formula & space group & system & functional & result \\
\hline
hexagonal Co3 Ni9 Ti4(0001) surface & P-6m2, no. 187 & slab: large & RPBE & O adsorption energy (RPBE) -0.924 eV; RPBE adsorption energy of OOH 2.72 eV; ΔE(*O) − ΔE(*OOH) (GGA-RPBE) -3.64 eV \\
orthorhombic La1 Sc2 Te4 & Pnma, no. 62 & - & r2SCAN+rVV10 & shear modulus G 29 GPa; modulus of elasticity 74 GPa \\
orthorhombic Gd1 N1 O4 & Aem2, no. 39 & - & r2SCAN & shear modulus G 24 GPa; modulus of elasticity 57 GPa \\
monoclinic Nb2 O8 Ti1 Zn1 & Cm, no. 8 & - & r2SCAN & shear modulus G 85 GPa; modulus of elasticity 220 GPa \\